Task: estimate the r²SCAN+rVV10 result for Pm-3m FeCo(110) on Fm-3m NiO(100) (remark: this method failed a lab check: work of separation).
Answer: work of interfacial separation 2.26 J/m²

Q: What does r²SCAN+rVV10 give for an AlInAs₂(001) (P4̄m2) [zincblende (100)]/Ba₃TiS₅(001) (I4/mcm) stack?
A: The work of interfacial separation is 0.86 J/m², the shortest interfacial contact distance is 2.38 Å and the interface dipole is 1.08 eV.

Task: estimate the r²SCAN+rVV10 result for a Sn(110) (I4₁/amd)/AgInSe₂(110) (I4̄2d) stack (remark: this method failed a lab check: work of separation).
Answer: work of interfacial separation 0.71 J/m²

Task: estimate the r²SCAN+rVV10 result for a LaNi₂(100) (Fd3̄m)/MoO₂(001) (P4₂/mnm) stack.
Answer: work of interfacial separation 2.91 J/m², shortest interfacial contact distance 2.26 Å and contact potential difference Φ(LaNi₂) − Φ(MoO₂) -1.49 eV

Q: What does r²SCAN+rVV10 give for a film of W(110) on Ti-terminated 211 MAX-structured Ti₂GaC(0001)?
A: The work of separation (WoS) is 5.85 J/m², the min(W_sep, 2γ_metal) is 5.85 J/m², the contact angle θ is 60 deg and the separation between the metal and substrate slabs is 2.33 Å.

Q: What does r²SCAN+rVV10 give for Pt(111) on ZnO(11−20) (wurtzite structure) (remark: this method failed a lab check: a work of adhesion's change between two substrates)?
A: The work of separation (WoS) is 1.52 J/m², the min(W_sep, 2γ_metal) is 1.52 J/m² and the contact angle θ is 106 deg.

Q: What does r²SCAN+rVV10 give for Pm-3m HoRh(110) on Ia-3 AgSbF6(110) (remark: this method failed a lab check: work of separation)?
A: The work of interfacial separation is 3.35 J/m².

Task: estimate the r²SCAN+rVV10 result for a film of Bi(0001) on thortveitite-structured Sc₂Si₂O₇(111) (remark: this method failed a lab check: a work of adhesion's change between two substrates).
Answer: work of separation (WoS) 0.31 J/m², min(W_sep, 2γ_metal) 0.31 J/m² and contact angle θ 90 deg

Task: estimate the r²SCAN+rVV10 result for a NbPd₃(001) (I4/mmm)/PrHg(100) (Pm3̄m) stack.
Answer: work of interfacial separation 3.50 J/m², shortest interfacial contact distance 2.97 Å and contact potential difference Φ(NbPd₃) − Φ(PrHg) 1.14 eV

Task: estimate the r²SCAN+rVV10 result for R-3c Ba3W2O9(01-12) on I-42d SiO2(100).
Answer: work of interfacial separation 1.12 J/m², shortest interfacial contact distance 1.64 Å and interface dipole -1.19 eV

Task: estimate the r²SCAN+rVV10 result for a PdAs₂(110) (Pa3̄)/NiAs(101̄0) (P6₃/mmc) stack.
Answer: work of interfacial separation 1.52 J/m², shortest interfacial contact distance 2.36 Å and contact potential difference Φ(PdAs₂) − Φ(NiAs) -0.39 eV

Q: What does r²SCAN+rVV10 give for a film of Cu(111) on N-terminated TaN(101̄2) (tungsten carbide type)?
A: The work of separation (WoS) is 2.02 J/m², the min(W_sep, 2γ_metal) is 2.02 J/m², the contact angle θ is 85 deg and the separation between the metal and substrate slabs is 1.56 Å.

Task: estimate the r²SCAN+rVV10 result for a film of CuZn(110) on C(110) (diamond type) (remark: this method failed its lab check).
Answer: work of separation (WoS) 3.02 J/m², min(W_sep, 2γ_metal) 3.02 J/m² and contact angle θ 30 deg

Task: estimate the r²SCAN+rVV10 result for a Ga₂Se₃(010) (Cc)/CdZnTe₂(100) (P4̄m2) [zincblende (110)] stack.
Answer: work of interfacial separation 0.36 J/m², shortest interfacial contact distance 2.65 Å and interface dipole 0.28 eV

Task: estimate the r²SCAN+rVV10 result for P-4m2 InGaP2(100) [zincblende (110)] on I-42d CuInSe2(110).
Answer: work of separation (WoS) 1.43 J/m², shortest interfacial contact distance 2.23 Å and interface dipole 0.09 eV

Task: estimate the r²SCAN+rVV10 result for P63/mmc BN(0001) on P213 FeSi(110).
Answer: work of interfacial separation 0.37 J/m², shortest interfacial contact distance 3.17 Å and interface dipole -0.58 eV